First-principles data

With transition-state theory on rev-vdW-DF2//r2SCAN+rVV10, we obtain for (cyclopentadienyl)tris(dimethylamido)hafnium adsorbed on a full inhibitor layer of 1-hexyne (bound by BuCCH + OH* → C6H9* + H2O; 5.0 per nm²) on amorphous HfO<sub>2</sub> with 6.7×10¹⁴ OH/cm² (lateral cell area 1.19 nm², under 10 Pa of gas) (remark: not checked against measurements; one patch of a glass that a learned potential made; with estimated vibrations) a log10 of the equilibrium fractional coverage by the intact molecule, ignoring reactions (250 °C) of -8.9.
With transition-state theory on r2SCAN+rVV10, we obtain for Si2Cl6 adsorbed on a full inhibitor layer of butanethiol (bound by BuSH → C4H9S* + ½ H2; 6.1 per nm²), less one molecule per cell, on bare W(110) (1.48 nm² cell, gas at 10 Pa) (remark: not checked against measurements; the reference layer relaxed to a lower form; with estimated vibrations) a log10 of the equilibrium fractional coverage by the intact molecule, ignoring reactions (400 °C) of -9.7.
With transition-state theory on optB88-vdW//r2SCAN+rVV10, we obtain for MoCl5 adsorbed on a full inhibitor layer of benzoic acid (bound by PhCOOH → C7H5O2* + ½ H2; 5.6 per nm²) on bare TiN(100) (1.78 nm² cell, gas at 10 Pa) (remark: not checked against measurements; each molecule is taken to wait as the bound ion; the adsorbed precursor is ionized, so this holds only at about one per cell; with estimated vibrations) a log10 of the equilibrium fractional coverage by the intact molecule, ignoring reactions (400 °C) of -0.1.